First-principles data

1. BaPd2S4 (P2_1/m, #11), Cl dopant on a S site (ClS), 2e Wyckoff site, (x, y, z) = (0.8, 0.25, 0.51): DD-RSH-CAM (+/0) defect level above the top of the valence band 0.63 eV, (+/0) defect level below the bottom of the conduction band 1.41 eV, (0/−) defect level above the top of the valence band 1.31 eV, (0/−) defect level below the bottom of the conduction band 0.73 eV
2. SnSe0.375Te0.625 (Pnma), random alloy: DFT-HSE06 calculated band gap 0.83 eV